Computed values

At the MACE-MPA-0 (machine-learned potential) level, a Nb dopant on a U site in UPt<sub>2</sub>Si<sub>2</sub> [Fmmm, no. 69] (site fraction 1/6) (remark: doubtful) shows a substitution energy of 1.37 eV.
At the r2SCAN level, Ni<sub>3</sub>Sn<sub>2</sub>Sb<sub>2</sub>(0 1 0) [Cm, no. 8] (film 8.1 angstroms in thickness) shows an electronic DOS in a window of about ±0.2 eV centered on the Fermi energy of 0.521 states/eV per atom.
At the GAM level, SrIrNiZn(11-20) [R3m, no. 160] (film 8.4 angstroms in thickness) (remark: doubtful: it includes the strain energy of another functional's geometry) shows a specific surface energy of 1.03 J/m2.
According to PET-OMat-S (machine-learned potential), Pt substituting for Au in Au3Cu [Pm-3m] (1 in 24) has a substitution energy of -0.14 eV.
At the HSE06 level, In<sub>2</sub>Ga<sub>2</sub>STe<sub>3</sub>(11-20) [R3m, no. 160] (film 6.2 angstroms in thickness) (remark: doubtful: it includes the strain energy of another functional's geometry) shows a specific surface energy of 0.15 J/m2.
According to HSE06+D3(BJ), Hf<sub>4</sub>ZrS<sub>6</sub>Se<sub>4</sub> [P3m1, no. 156] has a calculated largest spacing between adjacent energy levels near the Fermi level of 1.282 eV and a calculated energy gap between occupied and unoccupied states of 1.282 eV.
At the r²SCAN+D3(BJ)-ATM level, CdTiTeO<sub>6</sub>(11-20) [P312, no. 149] (film 7.7 angstroms in thickness) shows an ionization potential (IP) of 7.68 eV.
At the GW (G₀W₀@r²SCAN) level, neutral vanadium on the Ta site in TaVO<sub>5</sub> [Pmc2<sub>1</sub>, no. 26] (periodic cell with 28 atoms) shows a calculated largest spacing between adjacent energy levels near the Fermi level of 2.870 eV and a calculated energy gap between occupied and unoccupied states of 2.870 eV.
At the HISS level, HNiOCl [P63mc] shows a largest on-site spin moment of 1.757 μB.
According to r2SCAN, Hf<sub>3</sub>VAl<sub>2</sub>C<sub>2</sub>(11-20) [P3m1, no. 156] (film 7.9 angstroms in thickness) (remark: doubtful) has a total magnetic moment per atom of 0.13 μB/atom.
At the EV93 level, a neutral vacant O site (site 1 of 2) in Sr<sub>2</sub>MnAsO<sub>6</sub> [I4/m, no. 87] (periodic cell with 40 atoms) shows a net spin magnetisation per cell of 18 μB and a largest on-site spin moment of 4.026 μB.
According to PET-OMat-S (machine-learned potential), Ni<sub>6</sub>Ag<sub>2</sub>Co<sub>3</sub>CuSn<sub>4</sub> [Cm, no. 8] has a polycrystalline shear wave velocity of 2.107 km s⁻¹ and a Θ<sub>D</sub> (elastic) of 293.1 K.
At the HISS level, a (001) surface slab of LaPtGa<sub>2</sub> (about 9 Å thick, orientation given in the ordered crystal's axes, with tin in place of the outermost gallium) shows an electronic DOS in a window of about ±0.2 eV centered on the Fermi energy of 0.581 states/eV per atom.
According to r2SCAN, IrSbP(0 1 0) [P2<sub>1</sub>/c, no. 14] (film 12.3 angstroms in thickness) has a specific surface energy of 1.40 J/m2.
According to rVV10, ordered TaSe<sub>1.75</sub>S<sub>0.25</sub> [Cm, no. 8] has an average distance from S to its 3 nearest neighbors of 2.496 angstrom and an average distance from Se to its 3 nearest neighbors of 2.634 angstrom.
At the r2SCAN level, a Sb dopant on a Te site (next to 4 Cd) in Cd<sub>3</sub>Hg<sub>2</sub>Se<sub>2</sub>Te<sub>3</sub> [Cm, no. 8] (site fraction 1/9) shows a substitution energy of 1.69 eV.